First-principles data

TiPdAl in P63/mmc, +1% (0001) biaxial strain
functional: EAM (force field)
energy difference ΔE with respect to the unstrained lattice: 2.018 meV/atom
average in-plane stress (σxx + σyy)/2 (tensile > 0): 1.895 GPa

HgO in P3221, uniaxial [0001] strain of +2.4%
functional: r²SCAN+D3(BJ)
energy difference ΔE with respect to the unstrained lattice: 1.513 meV/atom
uniaxial stress (+ tensile, − compressive): 1.289 GPa

Ga4AlP4As in Imm2, +1.6% (010) biaxial strain, out-of-plane dimension fixed
functional: GFN1-xTB (tight binding)
energy difference ΔE with respect to the unstrained lattice: 5.554 meV/atom
average in-plane stress (σxx + σyy)/2 (tensile > 0): 2.381 GPa

Ag3SbO4 in P-43n, uniaxial [110] strain of -1%
functional: PET-OMat-S (machine-learned potential)
energy difference ΔE with respect to the unstrained lattice: 0.015 meV/atom
uniaxial stress (+ tensile, − compressive): -0.331 GPa

β-TeO3, +1.6% (10-10) biaxial strain
functional: rMS-RPBEl
energy difference ΔE with respect to the unstrained lattice: 4.415 meV/atom
average in-plane stress (σxx + σyy)/2 (tensile > 0): 3.983 GPa

H3SBr in R3m, uniaxial [1-100] strain of +1.5%
functional: BEEF-vdW
remark: doubtful: it relaxed to a cell whose proportions differ from the given one's by over 8%
energy difference ΔE with respect to the unstrained lattice: 0.187 meV/atom
uniaxial stress (+ tensile, − compressive): 0.168 GPa

2H-WSe2 in P63/mmc, +1% uniaxial strain along [11-20]
functional: MACE-MPA-0+D3(BJ) (machine-learned potential)
energy difference ΔE with respect to the unstrained lattice: 1.156 meV/atom
uniaxial stress (+ tensile, − compressive): 1.765 GPa

MgCd2HgSe4 in I-42m, +2.4% biaxial strain in the (001) plane, other dimensions held
functional: DFT-LDA
energy difference ΔE with respect to the unstrained lattice: 10.61 meV/atom
average in-plane stress (σxx + σyy)/2 (tensile > 0): 2.452 GPa

columbite-type SnO2, +2.4% (001) biaxial strain
functional: DFT-LDA
energy difference ΔE with respect to the unstrained lattice: 12.80 meV/atom
average in-plane stress (σxx + σyy)/2 (tensile > 0): 7.148 GPa

CuGePS in R3m, applied [1-100]–[11-20] shear of +2.25%
functional: PET-OMAD-S (machine-learned potential)
energy difference ΔE with respect to the unstrained lattice: 0.982 meV/atom
shear stress component: 0.798 GPa

Mg2ZnN2 in I4/mmm, uniaxial [100] strain of -2%
functional: PET-OMAD-S (machine-learned potential)
energy difference ΔE with respect to the unstrained lattice: 3.185 meV/atom
uniaxial stress (+ tensile, − compressive): -4.476 GPa

chalcopyrite ZnGeP2 in I-42d, applied [100]–[001] shear of +1.12%
functional: DFT-LDA
energy difference ΔE with respect to the unstrained lattice: 0.523 meV/atom
shear stress component: 0.773 GPa